Simulation summary

Compound	Space group	Method	Average volume per atom [A^3/atom]
GeAs2O7	R-3c	r²SCAN+rVV10	13.4
TaVAuC	P-3m1	r²SCAN	13.8
Ba3Ca(PF6)8	Fmm2	HSE06+D3	14.8
Zn3MoS4	P-42m	HSE06	20.8
Na12V4O15(O2)	P1	r²SCAN	14.3
GeV2O6	C2/m	r²SCAN+U	10.1
Ti2InPb	P4/mmm	r²SCAN	20.2
HfTi2Ru3	P-3m1	r²SCAN	15.3
KW2O6	Cmmm	r²SCAN	14.4
ordered MgSe0.2S0.8	R3m	HSE06+D3	17.3
YSc2Cu6Al3	C2/m	r²SCAN	15.6
MgAl2SiN4	Pc	HSE06	10.5
Hg2Zn2Sn3GeP8	P-4	r²SCAN+rVV10	23.0
Be2BPN4	Pc	r²SCAN	7.3
MgCdHfTe4	I-4	r²SCAN+rVV10	35.3
MgNi2Ge	Fm-3m	r²SCAN	12.4